DFT results

At the HSE06 level, substitutional antimony on the phosphorus site (SbP) (next to 3 Mo and 3 Ta) in trigonal TaWMo₂P₄ in P3m1, no. 156 (on 1 of 16 sublattice sites) shows a density of states within about 0.4 eV of the Fermi level of 0.326 states/eV per atom.
According to LDA, Ni7Au2 in P-31m has a density of states within about 0.4 eV of the Fermi level of 1.582 states/eV per atom, a spin polarisation near the Fermi level of -58.04 % and a largest spin moment on one atom of 0.615 μB.
At the r2SCAN+rVV10 level, cubic Laves phase YbAl₂ shows a density of states within about 0.4 eV of the Fermi level of 3.173 states/eV per atom.
According to HISS, hexagonal HfAuIn in P6̄m2, no. 187 (remark: doubtful) has a density of states within about 0.4 eV of the Fermi level of 0.345 states/eV per atom.